Calculated properties

ThBiSb [No. 129] | DFT-r2SCAN | width of the photon-energy interval showing hyperbolic behaviour 0.00 eV | CIELAB chroma C*ab 6 | perceptual lightness L* 76 | a* (redness/greenness) -6 | CIELAB b* -2 | smallest principal value of ħω_p 3.34 eV
Ho2FeAl3 [No. 166] | r²SCAN+rVV10 | width of the photon-energy interval showing hyperbolic behaviour 0.00 eV | CIELAB chroma C*ab 1 | perceptual lightness L* 78 | a* (redness/greenness) 1 | CIELAB b* 1 | smallest principal value of ħω_p 3.86 eV
Pd8Te [I4/mmm] | DFT-r2SCAN | width of the photon-energy interval showing hyperbolic behaviour 0.00 eV | CIELAB chroma C*ab 6.4 | perceptual lightness L* 86 | a* (redness/greenness) 0.00 | CIELAB b* 6 | smallest principal value of ħω_p 4.23 eV
La2InGe2 [No. 127] | DFT-r2SCAN | width of the photon-energy interval showing hyperbolic behaviour 0.00 eV | CIELAB chroma C*ab 4 | perceptual lightness L* 78.5 | a* (redness/greenness) -1 | CIELAB b* 4 | smallest principal value of ħω_p 2.70 eV
Y8CN3 [No. 166] | DFT-r2SCAN | width of the photon-energy interval showing hyperbolic behaviour 0.00 eV | CIELAB chroma C*ab 14 | perceptual lightness L* 64 | a* (redness/greenness) 8 | CIELAB b* 11 | smallest principal value of ħω_p 1.90 eV
MoGeSi [No. 107] | DFT-r2SCAN | width of the photon-energy interval showing hyperbolic behaviour 0.00 eV | CIELAB chroma C*ab 3 | perceptual lightness L* 78.5 | a* (redness/greenness) -3 | CIELAB b* 0.0 | smallest principal value of ħω_p 2.03 eV
Zr3S [No. 63] | DFT-r2SCAN | width of the photon-energy interval showing hyperbolic behaviour 0.00 eV | CIELAB chroma C*ab 3 | perceptual lightness L* 79 | a* (redness/greenness) 2 | CIELAB b* 2 | smallest principal value of ħω_p 2.40 eV
Ta5Ge3B [P63/mcm] | DFT-r2SCAN | width of the photon-energy interval showing hyperbolic behaviour 0.00 eV | CIELAB chroma C*ab 4 | perceptual lightness L* 78 | a* (redness/greenness) 0.00 | CIELAB b* 4 | smallest principal value of ħω_p 3.41 eV
La3SnO2 [No. 139] | DFT-r2SCAN | width of the photon-energy interval showing hyperbolic behaviour 0.00 eV | CIELAB chroma C*ab 8 | perceptual lightness L* 70.7 | a* (redness/greenness) 0.00 | CIELAB b* -8 | smallest principal value of ħω_p 2.02 eV
ScZrTi2As2 [I4mm] | DFT-r2SCAN | width of the photon-energy interval showing hyperbolic behaviour 0.00 eV | CIELAB chroma C*ab 5 | perceptual lightness L* 76.2 | a* (redness/greenness) 0.00 | CIELAB b* 5 | smallest principal value of ħω_p 1.71 eV
Ti5Tl [No. 155] | DFT-r2SCAN | width of the photon-energy interval showing hyperbolic behaviour 0.00 eV | CIELAB chroma C*ab 2 | perceptual lightness L* 81 | a* (redness/greenness) -2 | CIELAB b* 2 | smallest principal value of ħω_p 1.71 eV
TmTaOs2 [No. 123] | DFT-r2SCAN | width of the photon-energy interval showing hyperbolic behaviour 0.00 eV | CIELAB chroma C*ab 4 | perceptual lightness L* 78.1 | a* (redness/greenness) 2 | CIELAB b* -4 | smallest principal value of ħω_p 3.44 eV
La6CoHg2 [No. 38] | DFT-r2SCAN | width of the photon-energy interval showing hyperbolic behaviour 0.00 eV | CIELAB chroma C*ab 2 | perceptual lightness L* 84.6 | a* (redness/greenness) -1 | CIELAB b* 2 | smallest principal value of ħω_p 1.66 eV
Ti3CSe [No. 63] | DFT-r2SCAN | width of the photon-energy interval showing hyperbolic behaviour 0.00 eV | CIELAB chroma C*ab 7 | perceptual lightness L* 76 | a* (redness/greenness) 3 | CIELAB b* 6 | smallest principal value of ħω_p 1.99 eV
HoAu3Al7 [No. 167] | DFT-r2SCAN | width of the photon-energy interval showing hyperbolic behaviour 0.00 eV | CIELAB chroma C*ab 0.0 | perceptual lightness L* 81 | a* (redness/greenness) 0.00 | CIELAB b* 0.0 | smallest principal value of ħω_p 2.40 eV
Zr5BSb3 [P63/mcm] | DFT-r2SCAN | width of the photon-energy interval showing hyperbolic behaviour 0.00 eV | CIELAB chroma C*ab 3 | perceptual lightness L* 76.5 | a* (redness/greenness) 0.00 | CIELAB b* 3 | smallest principal value of ħω_p 2.24 eV
Hf6Cu7Zn16 [Fm-3m] | DFT-r2SCAN | width of the photon-energy interval showing hyperbolic behaviour 0.00 eV | CIELAB chroma C*ab 1 | perceptual lightness L* 80 | a* (redness/greenness) 1 | CIELAB b* 0.0 | smallest principal value of ħω_p 2.56 eV
Sr2ZnAl [No. 38] | DFT-r2SCAN | width of the photon-energy interval showing hyperbolic behaviour 0.33 eV | CIELAB chroma C*ab 12 | perceptual lightness L* 72 | a* (redness/greenness) 10 | CIELAB b* -7 | smallest principal value of ħω_p 2.17 eV
Ti3Sn [No. 63] | r²SCAN+rVV10 | width of the photon-energy interval showing hyperbolic behaviour 0.00 eV | CIELAB chroma C*ab 1 | perceptual lightness L* 76 | a* (redness/greenness) 0.00 | CIELAB b* 1 | smallest principal value of ħω_p 1.41 eV
LaPd3Se4 [No. 223] | r²SCAN+rVV10 | width of the photon-energy interval showing hyperbolic behaviour 0.00 eV | CIELAB chroma C*ab 4 | perceptual lightness L* 70 | a* (redness/greenness) 0.00 | CIELAB b* 4 | smallest principal value of ħω_p 2.46 eV
Fe13Ga3 [No. 38] | DFT-r2SCAN | width of the photon-energy interval showing hyperbolic behaviour 0.00 eV | CIELAB chroma C*ab 4 | perceptual lightness L* 78 | a* (redness/greenness) 2 | CIELAB b* 3 | smallest principal value of ħω_p 4.14 eV
Y3Ni4B4C3 [No. 139] | DFT-r2SCAN | width of the photon-energy interval showing hyperbolic behaviour 0.00 eV | CIELAB chroma C*ab 2 | perceptual lightness L* 76.2 | a* (redness/greenness) 2 | CIELAB b* -1 | smallest principal value of ħω_p 2.62 eV
Zr3Fe4Si4 [No. 71] | DFT-r2SCAN | width of the photon-energy interval showing hyperbolic behaviour 0.00 eV | CIELAB chroma C*ab 3 | perceptual lightness L* 76 | a* (redness/greenness) 0.00 | CIELAB b* 3 | smallest principal value of ħω_p 1.38 eV
TbScAgGa3 [No. 156] | DFT-r2SCAN | width of the photon-energy interval showing hyperbolic behaviour 0.04 eV | CIELAB chroma C*ab 5 | perceptual lightness L* 80.6 | a* (redness/greenness) -1 | CIELAB b* 4 | smallest principal value of ħω_p 1.57 eV
Ba5CdAl5 [No. 187] | DFT-r2SCAN | width of the photon-energy interval showing hyperbolic behaviour 0.00 eV | CIELAB chroma C*ab 2 | perceptual lightness L* 75 | a* (redness/greenness) -1 | CIELAB b* 2 | smallest principal value of ħω_p 2.10 eV
Fe3Co4Si [No. 139] | DFT-r2SCAN | width of the photon-energy interval showing hyperbolic behaviour 0.00 eV | CIELAB chroma C*ab 2 | perceptual lightness L* 78.1 | a* (redness/greenness) 1 | CIELAB b* 1 | smallest principal value of ħω_p 5.76 eV
Y2NiGe6 [No. 38] | DFT-r2SCAN | width of the photon-energy interval showing hyperbolic behaviour 0.00 eV | CIELAB chroma C*ab 2 | perceptual lightness L* 81 | a* (redness/greenness) 0.00 | CIELAB b* 2 | smallest principal value of ħω_p 2.31 eV
ordered HgSe0.8S0.2 [No. 160] | r²SCAN+rVV10 | width of the photon-energy interval showing hyperbolic behaviour 0.00 eV | CIELAB chroma C*ab 4 | perceptual lightness L* 64 | a* (redness/greenness) -4 | CIELAB b* 1 | solar absorptance αs (flat surface) 70 %
BaMg11Au [No. 12] | DFT-r2SCAN | width of the photon-energy interval showing hyperbolic behaviour 0.00 eV | CIELAB chroma C*ab 0.7 | perceptual lightness L* 91 | a* (redness/greenness) 0.00 | CIELAB b* 1 | smallest principal value of ħω_p 3.83 eV
BaPd8As4 [No. 87] | DFT-r2SCAN | width of the photon-energy interval showing hyperbolic behaviour 0.00 eV | CIELAB chroma C*ab 14 | perceptual lightness L* 78 | a* (redness/greenness) -1 | CIELAB b* 14 | smallest principal value of ħω_p 3.29 eV
Pd5Te6 [No. 12] | DFT-r2SCAN | width of the photon-energy interval showing hyperbolic behaviour 0.00 eV | CIELAB chroma C*ab 13 | perceptual lightness L* 90 | a* (redness/greenness) -2 | CIELAB b* 12 | smallest principal value of ħω_p 4.12 eV
Fe3Pd8 [No. 12] | DFT-r2SCAN | width of the photon-energy interval showing hyperbolic behaviour 0.00 eV | CIELAB chroma C*ab 1 | perceptual lightness L* 86 | a* (redness/greenness) 0.00 | CIELAB b* 1 | smallest principal value of ħω_p 4.57 eV